Computed values

LiYSeTe (P3m1) by GGA-PBEsol → elastic stiffness constant C33 73.40 GPa, elastic stiffness constant C44 19.10 GPa, Poisson's ratio (Voigt–Reuss–Hill average) 0.245, isotropic aggregate V_P 3.802 km s⁻¹, speed of sound (shear waves, polycrystal) 2.208 km s⁻¹, Θ_D (elastic) 249.0 K
alpha-cristobalite germania (P4₁2₁2) by GGA-PBEsol → elastic stiffness constant C33 39.68 GPa, elastic stiffness constant C44 43.51 GPa, Poisson's ratio (Voigt–Reuss–Hill average) 0.071, isotropic aggregate V_P 3.635 km s⁻¹, speed of sound (shear waves, polycrystal) 2.470 km s⁻¹, Θ_D (elastic) 326.2 K; vs experimental value: GeO2 (amorphous): Poisson's ratio 0.192, longitudinal speed of sound 3.61 km/s (290 K), transverse speed of sound 2.21 km/s (290 K); GeO2 (tetragonal, P42/mnm): Debye temperature 870 K